Calculated properties

Within r²SCAN+D4, dichlorodifluoromethane in Fdd2 is found to have an atomic volume of 19.6 A^3/atom. Within Meep, on r²SCAN, Sr$_3$WN$_3$ in P6$_3$/m is found to have a wire-grid polarisation extinction ratio for 365 nm light of 10.1 dB and a transmittance of the wire-grid polariser at a wavelength of 365 nm of 72 %. SrSmAl3O7 in Cmm2 was studied in DFT (r2SCAN), where its r²SCAN fraction of the positive part of CTE(300 K) compensated by modes with γ$_i$ < 0 equals 0.00 %, its orientationally averaged coefficient of linear thermal expansion α$_L$ at 300 K from fully quasiharmonic r²SCAN calculations equals 7.1 10⁻⁶/K and its r2SCAN mismatch in average coefficient of linear thermal expansion over 300–1000 K against a target of 5 × 10⁻⁶/K equals 3.24 10⁻⁶/K. In the lab, PdS (P42/m) shows a cohesive energy of 3.8 eV per atom. In the lab, PdS (tetragonal, P42/m) shows a density of 6.6 g/cm³ (298.15 K). Within DFT (r2SCAN), palladium sulfide in P4$_2$/mmc is found to have a ρ of 6.10 g cm⁻³, an energy relative to the most stable decomposition products of 8 meV atom⁻¹, a cohesive energy of 3.99 eV per atom and a total density of states (TDOS) at E$_F$ of 0.06 per eV per atom.